Computed values

According to r2SCAN+rVV10//rev-vdW-DF2, PtI2* on Pt(111) (remark: the same calculation in rev-vdW-DF2 missed its lab check on binding energies) has a G_ads (harmonic), 10 Pa, 200 °C of -3.59 eV, a G_ads (harmonic), 10 Pa, 300 °C of -3.32 eV and a G_ads (harmonic), 10 Pa, 400 °C of -3.05 eV.

According to r2SCAN+rVV10//rev-vdW-DF2, BH2OC(CF3)(CHC(CF3)(O))/Ir(111) (remark: the same calculation in rev-vdW-DF2 missed its lab check on binding energies; a bond is so stretched that an adsorbate may be little more than its pieces; a lower, chelated state may have been missed; some starts fell apart, so it may be short-lived) has a G_ads (harmonic), 10 Pa, 200 °C of -1.65 eV, a G_ads (harmonic), 10 Pa, 300 °C of -1.34 eV and a G_ads (harmonic), 10 Pa, 400 °C of -1.04 eV.